Sc2VNi9 in P4/mmm, Cr(V) defect, site fraction 1/4 by HSE06 hybrid DFT → DOS near EF (about ±0.4 eV) 0.308 states/eV per atom
TaCu4Zn5 in P4/mmm, neutral Cu(Zn) defect (site 1 of 3), supercell size: 40 atoms by GGA-PBEsol → DOS near EF (about ±0.4 eV) 0.299 states/eV per atom
fluorite-type PtSn2, Ga(Pt) defect, site fraction 1/8 by r2SCAN meta-GGA (remark: doubtful) → DOS near EF (about ±0.4 eV) 0.404 states/eV per atom
Sc3AuAl2 in P4/mmm by HSE06 hybrid DFT → DOS near EF (about ±0.4 eV) 0.479 states/eV per atom, arithmetic mean of the Voigt and Reuss shear moduli 47.03 GPa, E_Hill 120.1 GPa, C11 119.2 GPa, C12 83.49 GPa, C13 68.86 GPa
SrMn2Si2 in Fmmm by GGA-PBEsol → DOS near EF (about ±0.4 eV) 0.644 states/eV per atom, spin polarisation near the Fermi level -31.94 %, arithmetic mean of the Voigt and Reuss shear moduli 60.10 GPa, E_Hill 144.1 GPa, largest atomic spin magnetic moment 1.946 μB, ν_VRH 0.199
Sc4Cu5Ag in Amm2 by r2SCAN meta-GGA → DOS near EF (about ±0.4 eV) 0.588 states/eV per atom, formation energy referenced to the I4/mmm phases of Sc2Ag3 and Sc2Cu3 19.28 meV atom⁻¹
Cu2Al3 in P-3m1, Zr substituting for Cu, 1 in 18 by GGA-PBEsol → DOS near EF (about ±0.4 eV) 0.317 states/eV per atom
CrFeNi6 in P4/mmm, Au(Ni) defect (next to 2 Cr, 2 Fe and 8 Ni), site fraction 1/24 by r2SCAN meta-GGA → DOS near EF (about ±0.4 eV) 0.859 states/eV per atom, spin polarisation near the Fermi level 12.09 %, total magnetic moment per cell 39.12 μB, largest atomic spin magnetic moment 3.230 μB
molybdenum borocarbide (Mo2BC) in Cmcm, Si(C) defect, site fraction 1/8 by r2SCAN+rVV10 → DOS near EF (about ±0.4 eV) 0.369 states/eV per atom
AgCu2GaS4 in Pmn21 by SG4 → DOS near EF (about ±0.4 eV) 0.655 states/eV per atom
Nb10Ge7 in P-31m, neutral Vac(Nb) defect (site 3 of 3), supercell size: 34 atoms by r2SCAN meta-GGA → DOS near EF (about ±0.4 eV) 0.489 states/eV per atom
HfNbMo2N4 in P3m1, neutral Nb(Hf) defect, supercell size: 32 atoms by HSE06 hybrid DFT → DOS near EF (about ±0.4 eV) 0.367 states/eV per atom
TiNb5Mo6 in Immm by TASK → DOS near EF (about ±0.4 eV) 0.798 states/eV per atom
Sc3Ru2Pt in P-3m1, Ag(Pt) defect, site fraction 1/6 by BEEF-vdW → DOS near EF (about ±0.4 eV) 0.436 states/eV per atom
Mn6Ga5 in P63/mmc, neutral Vac(Ga) defect (next to 2 Ga and 6 Mn), supercell size: 44 atoms by r2SCAN meta-GGA → DOS near EF (about ±0.4 eV) 0.594 states/eV per atom, spin polarisation near the Fermi level -40.78 %, largest atomic spin magnetic moment 3.752 μB
YbCo3 in R-3m by EV93 (remark: 4f moments left out) → DOS near EF (about ±0.4 eV) 1.114 states/eV per atom, spin polarisation near the Fermi level -73.77 %, largest atomic spin magnetic moment 1.652 μB